Computed values

[r²SCAN on r²SCAN+rVV10 geometries] bare α-Al2O3(0001), intact adsorbed ZrCp(NMe2)3, coverage 0.73 per nm² (remark: partly dissociated, with a bond stretched by over 18%; at best metastable, as a reacted form is lower): shift of the vacuum level by the adsorbate (relative to the adsorbate-free surface) = -0.55 eV
[r²SCAN+rVV10] BuSH adsorbed on α-cristobalite SiO2(101) with 2.4 OSiMe3 and 2.4 OH per nm², not dissociated, surface concentration 0.61E14 cm-2 (remark: distant slab atoms move, so it may depend on the cell's size; one of several forms of this termination): net Bader charge on the adsorbate = 0.04 e, vacuum level shift on adsorption = -0.20 eV
[ωB97M(2)//PBE0-D3(BJ)] gas-phase reaction Ti(NMe2)3(OEt) → Ti(NMe2)3(OH) + C2H4 (remark: not checked against measurements): reaction enthalpy at 298 K = 68.4 kJ/mol
[B2GP-PLYP-D3(BJ)//ωB97X-D3(BJ)] reaction W(NH3)(g) + e⁻ → W⁻(g) + NH3(g) (remark: not checked against measurements): thermochemical threshold energy at 0 K = 0.19 eV
[r²SCAN ΔSCF] amorphous oxide with a metal composition of In:Ga:Zn = 1:1:2, Zn atom (with a share of the trapped electrons; neighbours O at 1.95, 2.03 and 2.03 Å; nearest metal Zn at 2.40 Å; 1.72 Å from the defect) at an O vacancy (charge 0; the missing O was bonded to 1 In, 1 Ga and 2 Zn; nearest metals Zn at 1.6 Å, Zn at 1.7 Å, In at 2.1 Å, Ga at 2.9 Å and Ga at 3.7 Å) (remark: not checked against measurements; a learned potential made the glass; includes a lasting rearrangement of the glass): core-level Zn 2p binding-energy shift (relative to its element's mean in the defect-free film) = -0.40 eV
[RPBE//rev-vdW-DF2] the reaction Ti(NH)Cl4* → TiCl4* + NH* on N/Ti-terminated TiN(100) (remark: the barrier may be too low, as DFT didn't follow the whole path): activation barrier from the adsorbed reactant = 2.06 eV
[HISS] HfZrO4 in Pc, V_{O} center, 2Hf+2Zr-coordinated O site (mean 2.19 Å), net spin polarization 0 μB in the 0 charge state and 1 μB in the -1 charge state, 0 state taken in its metastable configuration: mass-weighted displacement ΔQ between the charge states (0/-1) = 2.24 amu^½ Å, largest displacement of an atom between the charge states (0/-1) = 0.14 Å
[HSE06 on r²SCAN+rVV10 geometries] polar orthorhombic (Pca21) HfO2 with C on 3.12% of the cation sites, stress-free, one quasi-random Hf31CO64 cell (remark: not checked against measurements): theoretical band gap (counting any defect levels) = 5.54 eV